{"formula": "calcium yttrium gold silicide (CaYAuSi3)", "sg": "Fmmm", "xc": "r²SCAN", "color coordinate L*": 73, "CIE 1976 a* coordinate": 0.00, "CIE b*": -2, "C* value in CIELAB color space": 2}
{"formula": "Mg4Ag3Sn intermetallic", "sg": "R-3m", "xc": "r²SCAN", "color coordinate L*": 91, "CIE 1976 a* coordinate": -1, "CIE b*": 0.00, "C* value in CIELAB color space": 1}
{"formula": "strontium palladium gold germanide (Sr2Pd3AuGe4)", "sg": "P-4m2", "xc": "r²SCAN", "color coordinate L*": 84, "CIE 1976 a* coordinate": -2, "CIE b*": 16, "C* value in CIELAB color space": 17}
{"formula": "NaSr2", "sg": "I4/mmm", "xc": "r²SCAN", "color coordinate L*": 88, "CIE 1976 a* coordinate": 1, "CIE b*": 6, "C* value in CIELAB color space": 6}
{"formula": "strontium iridium zinc germanide (Sr2Ir4ZnGe3)", "sg": "P-4m2", "xc": "r²SCAN", "color coordinate L*": 79, "CIE 1976 a* coordinate": 0.00, "CIE b*": 1, "C* value in CIELAB color space": 1}
{"formula": "ZrZn2Ga intermetallic", "sg": "P4/mmm", "xc": "r²SCAN", "color coordinate L*": 74, "CIE 1976 a* coordinate": -6, "CIE b*": -5, "C* value in CIELAB color space": 7}
{"formula": "La3U2Tc4", "sg": "C2/m", "xc": "r²SCAN", "color coordinate L*": 80, "CIE 1976 a* coordinate": 1, "CIE b*": 1, "C* value in CIELAB color space": 2}
{"formula": "Pt2Sn3 intermetallic", "sg": "P63/mmc", "xc": "r²SCAN", "color coordinate L*": 81, "CIE 1976 a* coordinate": -1, "CIE b*": -5, "C* value in CIELAB color space": 5}
{"formula": "YScNiZn intermetallic", "sg": "F-43m", "xc": "r²SCAN", "color coordinate L*": 70, "CIE 1976 a* coordinate": -1, "CIE b*": -5, "C* value in CIELAB color space": 5}
{"formula": "copper antimonide (CuSb)", "sg": "Cmcm", "xc": "r²SCAN", "color coordinate L*": 83, "CIE 1976 a* coordinate": -2, "CIE b*": 9, "C* value in CIELAB color space": 9}
{"formula": "Ti3Rh2Pd2 intermetallic", "sg": "C2/m", "xc": "r²SCAN", "color coordinate L*": 78, "CIE 1976 a* coordinate": -1, "CIE b*": -2, "C* value in CIELAB color space": 2}
{"formula": "CaFe2Al9 intermetallic", "sg": "P6/mmm", "xc": "r²SCAN", "color coordinate L*": 81, "CIE 1976 a* coordinate": -1, "CIE b*": 1, "C* value in CIELAB color space": 1}
{"formula": "barium calcium arsenide (BaCaAs)", "sg": "I4/mmm", "xc": "r²SCAN+rVV10", "color coordinate L*": 62, "CIE 1976 a* coordinate": -2, "CIE b*": -7, "C* value in CIELAB color space": 7}
{"formula": "VRu3 intermetallic", "sg": "P63/mmc", "xc": "r²SCAN", "color coordinate L*": 86, "CIE 1976 a* coordinate": -1, "CIE b*": -3, "C* value in CIELAB color space": 3}
{"formula": "Ti3W intermetallic", "sg": "Fm-3m", "xc": "r²SCAN", "color coordinate L*": 73, "CIE 1976 a* coordinate": 1, "CIE b*": -1, "C* value in CIELAB color space": 1}
{"formula": "Ti2IrIn", "sg": "P4/mmm", "xc": "r²SCAN", "color coordinate L*": 77, "CIE 1976 a* coordinate": 3, "CIE b*": 3, "C* value in CIELAB color space": 4}